Calculated properties

Formula & Symmetry & Method & Theoretical absorption onset relative to the band gap [eV] & Direct-transition absorption onset at α = 10 × 10⁴ cm⁻¹ [eV] & Direct absorption coefficient at 589 nm [per μm] & Photovoltaic efficiency limit of a 0.5 μm film from direct optical transitions [%] \\
\hline
ScInS$_{2}$ & P6$_{3}$/mmc & r²SCAN shifted to the HSE06 gap & 1.60 & 2.68 & 0.00 & 3.4 \\